Simulation summary

Calculations on the neutral point defect V_Ni (4-fold site) in AuNi5Se8 (F-43m, #216) (28-atom cell) with DFT-r2SCAN yield a DOS within ~0.4 eV of EF of 0.575 states/eV per atom. With DFT-HSE06, we obtain for the neutral point defect V_La (next to 12 Cu, 1 La and 3 Zn) in La3Cu8Zn (P3m1, #156) (36-atom cell) a DOS within ~0.4 eV of EF of 0.429 states/eV per atom. With mBEEF, we obtain for a neutral Ni vacancy (3-fold site) in Ti4NbNi3Ge4 (Pm) (24-atom cell) a DOS within ~0.4 eV of EF of 0.693 states/eV per atom. Calculations on Ga substituting for Sn in V6SnGe (Pm-3) (1 in 4) with DFT (LDA) yield a DOS within ~0.4 eV of EF of 1.362 states/eV per atom. With DFT-HSE06, we obtain for a neutral H interstitial in MgZr2Pt2 (P4/mbm) (30-atom cell) a DOS within ~0.4 eV of EF of 0.498 states/eV per atom. Calculations on the point defect Co_Fe (site 1 of 2) in YbFe2 (P6_3/mmc, #194) (12.5% Co) with DFT-PBEsol (remark: doubtful) yield a DOS within ~0.4 eV of EF of 3.501 states/eV per atom and a total magnetization of the cell of 12.43 μB. With HISS, we obtain for Mg2RhNiSb2 (C2/c) a DOS within ~0.4 eV of EF of 0.324 states/eV per atom. With BLYP, we obtain for a neutral Ge vacancy in Ca2RhGeSn (C2/m) (30-atom cell) a DOS within ~0.4 eV of EF of 0.532 states/eV per atom. Calculations on a neutral In-on-Mg antisite in Mg4In4Sn (I4/mmm) (27-atom cell) with DFT-r2SCAN yield a DOS within ~0.4 eV of EF of 0.381 states/eV per atom. With HISS, we obtain for Ge substituting for Ga in V6IrGa (Pm-3) (1 in 4) a DOS within ~0.4 eV of EF of 0.589 states/eV per atom. Calculations on a neutral Mg-on-Cu antisite in Mg4IrCu (P4/mmm) (24-atom cell) with DFT-HSE06 yield a DOS within ~0.4 eV of EF of 0.229 states/eV per atom. With r2SCAN+D3(BJ), we obtain for Mg14CuAl (P-6m2, #187) a DOS within ~0.4 eV of EF of 0.316 states/eV per atom. With DFT-HSE06, we obtain for the neutral point defect V_Si (next to 4 Ge, 1 Mo, 1 Si and 4 W) in WMoGeSi3 (P4/mmm, #123) (48-atom cell) a DOS within ~0.4 eV of EF of 0.215 states/eV per atom. With HSE03, we obtain for HfZrTaS6 (P312, #149) a DOS within ~0.4 eV of EF of 0.354 states/eV per atom. With BEEF-vdW, we obtain for Pt6NbAl8 (Cm) (close pair) a DOS within ~0.4 eV of EF of 0.361 states/eV per atom. Calculations on the point defect Pd_Cu in Nb2CuAl3 (P6_3/mmc, #194) (8.33% Pd) with DFT-PBEsol yield a DOS within ~0.4 eV of EF of 0.369 states/eV per atom.